Simulation summary

When tetradymite (Bi2STe2) is calculated with r2SCAN+D4, the magnetic moment is 0.0 μB/atom. We ran HSE06 on KSr2GaTe4 (potassium strontium gallium telluride) (I-42m) and found that its magnetic moment is 0.0 μB/atom. We ran r2SCAN+rVV10 on Ac2Ni2Br (actinium nickel bromide) (P-6m2) and found that its magnetic moment is 0.0 μB/atom. When BaNb2WSe6 (barium niobium tungsten selenide) (P-6) is calculated with r2SCAN+rVV10, the magnetic moment is 0.0 μB/atom. When BeSe (beryllium selenide) (P63/mmc) is calculated with r²SCAN, the magnetic moment is 0.0 μB/atom. We ran r2SCAN+D4 on beta-Ga2Se3 (Cc) and found that its magnetic moment is 0.0 μB/atom. We ran PBEsol on MgThS3 (Cmcm) and found that its magnetic moment is 0.0 μB/atom. We ran r²SCAN on TbNiPdP2 (terbium nickel palladium phosphide) (I-4m2) (remark: 4f moments left out) and found that its magnetic moment is 0.0 μB/atom. When MoO3 (molybdenum oxide) (I4mm) is calculated with r2SCAN+D4, the magnetic moment is 0.0 μB/atom. When Ge2InLiSe4 (C2/m) is calculated with r2SCAN+rVV10, the magnetic moment is 0.0 μB/atom. We ran r2SCAN+rVV10 on K2InGaTe4 (potassium indium gallium telluride) (I-42m) and found that its magnetic moment is 0.0 μB/atom. When rocksalt CdO is calculated with r²SCAN, the magnetic moment is 0.0 μB/atom.